We ran r²SCAN molecular dynamics on the recoil ejection of H from the surface of hydroxylated anatase TiO2(001), with 4.7 terminal OH per nm² (kick along the outward normal to the H atom, which has 1 H-O bond to the surface and is outermost, 1.28 nm² cell at 0 K, one trajectory after a recoil of 5.955 eV) and found that its H rise (t = 1.71 fs) is 0.53 angstrom, its H rise (t = 4.1 fs) is 1.03 angstrom, its H rise (t = 8.46 fs) is 1.55 angstrom and its H rise (t = 15.19 fs) is 2.03 angstrom. We ran r²SCAN molecular dynamics on the recoil ejection of H from the surface of H-terminated Si₀.₅Ge₀.₅(100)-(2×1) (one H per dimer atom) (kick 50° from the outward normal at a random open azimuth to the H atom, which has 1 H-Ge bond to the surface and is outermost, 1.22 nm² cell at 0 K, one trajectory after a recoil of 4.046 eV) and found that its H rise (t = 3.5 fs) is 0.53 angstrom, its H rise (t = 10.19 fs) is 1.01 angstrom, its H rise (t = 22.13 fs) is 1.50 angstrom, its H rise (t = 38.02 fs) is 2.01 angstrom and its H rise (t = 56.94 fs) is 2.51 angstrom. When the recoil ejection of H from the surface of (110) surface of molybdenum, initially bare, with 14.3 hydrogen atoms added per square nanometer (kick along the outward normal to the H atom, which has 3 H-Mo bonds to the surface and is outermost, 0.84 nm² cell at 0 K, one trajectory after a recoil of 3.303 eV) is calculated with r²SCAN molecular dynamics, the H rise (t = 2.2 fs) is 0.54 angstrom, the H rise (t = 4.77 fs) is 1.07 angstrom, the H rise (t = 8.28 fs) is 1.58 angstrom, the H rise (t = 12.55 fs) is 2.00 angstrom and the H rise (t = 21.03 fs) is 2.57 angstrom. We ran r²SCAN molecular dynamics on the recoil ejection of H from the surface of GaAs(100)-(2×2), ending in As dimers with one H each (kick along the outward normal to the H atom, which has 1 H-As bond to the surface and is outermost, 1.28 nm² cell at 0 K, one trajectory after a recoil of 3.245 eV) and found that its H rise (t = 2.31 fs) is 0.53 angstrom, its H rise (t = 5.51 fs) is 1.05 angstrom, its H rise (t = 10.48 fs) is 1.56 angstrom and its H rise (t = 17.6 fs) is 2.06 angstrom.